Sc4InAlN6 (space group Pmm2), C atom occupying a N lattice site (C_N) (site 1 of 6), 1 out of 24
functional: mTASK
computed highest occupied to lowest unoccupied eigenvalue gap: 0.334 eV

Y8Ru12SiGe19 (space group C2)
functional: HSE12s
computed highest occupied to lowest unoccupied eigenvalue gap: 0.000 eV

Hf3Sn2S5Se5 (space group P3m1), Ga atom occupying a Sn lattice site (Ga_Sn) (site 2 of 2), 1 out of 6
functional: HSE
computed highest occupied to lowest unoccupied eigenvalue gap: 0.000 eV

BaGaGeH (space group P3m1), neutral vacant Ga site (Va_Ga), supercell size: 36 atoms
functional: GGA-PBEsol
computed highest occupied to lowest unoccupied eigenvalue gap: 0.000 eV